Computed values

With r2SCAN, we obtain for Cu<sub>2</sub>BeO<sub>2</sub> (space group I4<sub>1</sub>/acd, tetragonal) a Fröhlich coupling constant for holes of 1.23, a large-polaron binding energy E<sub>p</sub> (holes) of 108.2 meV, a hole large-polaron effective mass of 4.948 m₀, an average LO phonon energy of 86 meV, an optical dielectric constant entering the Fröhlich polaron model of 4.74 and an ε<sub>static</sub> (polaron model input) of 6.1.